DFT results

| Compound | System | Method | Remark | Result |
|---|---|---|---|---|
| AlF3 adsorbed on Al-terminated Ni2Al3(10-11) | - | detailed balance with unit sticking on rev-vdW-DF2 | this method missed its lab check on binding energies | log10 of the desorption rate constant in s⁻¹ at 200 °C -10.1; log10 of the desorption rate constant in s⁻¹ at 300 °C -5.5; log10 of the desorption rate constant in s⁻¹ at 400 °C -2.2 |
| Al(CH3)2Cl adsorbate on Rh(100) | - | detailed balance with unit sticking on r2SCAN+rVV10//rev-vdW-DF2 | the same calculation in rev-vdW-DF2 missed its lab check on binding energies; some starts fell apart, so it may be short-lived | log10 of the desorption rate constant in s⁻¹ at 200 °C -10.3; log10 of the desorption rate constant in s⁻¹ at 300 °C -5.4; log10 of the desorption rate constant in s⁻¹ at 400 °C -2.0 |
| C2H4 on Al-terminated ZrAl3(110) with the ZrAl₃-type (D0₂₃) structure | - | detailed balance with unit sticking on optB88-vdW//rev-vdW-DF2 | the same calculation in rev-vdW-DF2 missed its lab check on binding energies | log10 of the desorption rate constant in s⁻¹ at 200 °C 5.6; log10 of the desorption rate constant in s⁻¹ at 300 °C 7.5; log10 of the desorption rate constant in s⁻¹ at 400 °C 8.8 |
| HN(CH3)2 adsorbed on the Al-terminated NiAl(100) surface | - | detailed balance with unit sticking on optB88-vdW//rev-vdW-DF2 | the same calculation in rev-vdW-DF2 missed its lab check on binding energies | log10 of the desorption rate constant in s⁻¹ at 200 °C 2.6; log10 of the desorption rate constant in s⁻¹ at 300 °C 5.1; log10 of the desorption rate constant in s⁻¹ at 400 °C 6.8 |
| HN(CH3)2 adsorbed on the (010) surface of ScSi with mixed Sc/Si termination (lattice parameters c < a < b) | - | detailed balance with unit sticking on rev-vdW-DF2 | this method missed its lab check on binding energies | log10 of the desorption rate constant in s⁻¹ at 200 °C 4.6; log10 of the desorption rate constant in s⁻¹ at 300 °C 6.6; log10 of the desorption rate constant in s⁻¹ at 400 °C 8.0 |
| Co/Si-terminated CoSi2(110) with adsorbed SiF2I2 | - | detailed balance with unit sticking on r2SCAN+rVV10//rev-vdW-DF2 | the same calculation in rev-vdW-DF2 missed its lab check on binding energies | log10 of the desorption rate constant in s⁻¹ at 200 °C 8.1; log10 of the desorption rate constant in s⁻¹ at 300 °C 9.6; log10 of the desorption rate constant in s⁻¹ at 400 °C 10.6 |
| Pt(CH2CHCH2)2 adsorbate on Pt(111) | - | detailed balance with unit sticking on rev-vdW-DF2 | this method missed its lab check on binding energies | log10 of the desorption rate constant in s⁻¹ at 200 °C -15.5; log10 of the desorption rate constant in s⁻¹ at 300 °C -9.6; log10 of the desorption rate constant in s⁻¹ at 400 °C -5.4 |
| Cu(dmap)2 adsorbed on Al-terminated θ-CuAl2(001) | dmap: 1-dimethylamino-2-propoxide | detailed balance with unit sticking on r2SCAN+rVV10//rev-vdW-DF2 | the same calculation in rev-vdW-DF2 missed its lab check on binding energies; a bond is so stretched that an adsorbate may be little more than its pieces | log10 of the desorption rate constant in s⁻¹ at 200 °C -33.2; log10 of the desorption rate constant in s⁻¹ at 300 °C -24.0; log10 of the desorption rate constant in s⁻¹ at 400 °C -17.6 |
| CH3CH(CH3)NCHCH3–NiSi(010) adsorption system (nickel/silicon surface termination, Miller indices in the b < a < c setting) | - | detailed balance with unit sticking on RPBE//rev-vdW-DF2 | the same calculation in rev-vdW-DF2 missed its lab check on binding energies | log10 of the desorption rate constant in s⁻¹ at 200 °C 11.3; log10 of the desorption rate constant in s⁻¹ at 300 °C 12.6; log10 of the desorption rate constant in s⁻¹ at 400 °C 13.5 |
| IrF3 adsorbed on Ir(100) | - | detailed balance with unit sticking on rev-vdW-DF2 | this method missed its lab check on binding energies | log10 of the desorption rate constant in s⁻¹ at 200 °C -29.2; log10 of the desorption rate constant in s⁻¹ at 300 °C -21.0; log10 of the desorption rate constant in s⁻¹ at 400 °C -15.2 |
| Al/Ru-terminated RuAl(110) with adsorbed CH3CH(CH3)CH(CH3)CH3 | - | detailed balance with unit sticking on optB88-vdW//rev-vdW-DF2 | the same calculation in rev-vdW-DF2 missed its lab check on binding energies | log10 of the desorption rate constant in s⁻¹ at 200 °C 7.5; log10 of the desorption rate constant in s⁻¹ at 300 °C 9.0; log10 of the desorption rate constant in s⁻¹ at 400 °C 10.1 |
| Cu(Me-amd) adsorbed on Cu(111) | Me-amd: N,N'-dimethylacetamidinate | detailed balance with unit sticking on rev-vdW-DF2 | this method missed its lab check on binding energies | log10 of the desorption rate constant in s⁻¹ at 400 °C -2.5 |
| CuI adsorbed on Al/Cu-terminated η2-CuAl(001) (axes b < c < a) | - | detailed balance with unit sticking on rev-vdW-DF2 | this method missed its lab check on binding energies | log10 of the desorption rate constant in s⁻¹ at 200 °C -18.4; log10 of the desorption rate constant in s⁻¹ at 300 °C -12.4; log10 of the desorption rate constant in s⁻¹ at 400 °C -8.3 |
| SiI3CH3 adsorbed on the Si-terminated Mo5Si3(110) surface | - | detailed balance with unit sticking on r2SCAN+rVV10//rev-vdW-DF2 | the same calculation in rev-vdW-DF2 missed its lab check on binding energies | log10 of the desorption rate constant in s⁻¹ at 200 °C 8.7; log10 of the desorption rate constant in s⁻¹ at 300 °C 10.2; log10 of the desorption rate constant in s⁻¹ at 400 °C 11.2 |
| MoOI3* on tetragonal MoSi2(110) (Mo/Si termination) | - | detailed balance with unit sticking on r2SCAN+rVV10//rev-vdW-DF2 | the same calculation in rev-vdW-DF2 missed its lab check on binding energies | log10 of the desorption rate constant in s⁻¹ at 200 °C -38.9; log10 of the desorption rate constant in s⁻¹ at 300 °C -28.7; log10 of the desorption rate constant in s⁻¹ at 400 °C -21.6 |
| Co(Me-amd)2 adsorbed on Co(0001) | Me-amd: N,N'-dimethylacetamidinate | detailed balance with unit sticking on r2SCAN+rVV10//rev-vdW-DF2 | the same calculation in rev-vdW-DF2 missed its lab check on binding energies; its magnetic state may differ from rev-vdW-DF2's; may be bound too weakly, as this method favours another spin | log10 of the desorption rate constant in s⁻¹ at 400 °C -1.6 |
| CO adsorbed on Si/Ti-terminated Ti5Si3(0001) | - | detailed balance with unit sticking on r2SCAN+rVV10//rev-vdW-DF2 | the same calculation in rev-vdW-DF2 missed its lab check on binding energies; run without spin, with rev-vdW-DF2's change with spin added; the program warned about an electronic state | log10 of the desorption rate constant in s⁻¹ at 200 °C -12.2; log10 of the desorption rate constant in s⁻¹ at 300 °C -7.1; log10 of the desorption rate constant in s⁻¹ at 400 °C -3.6 |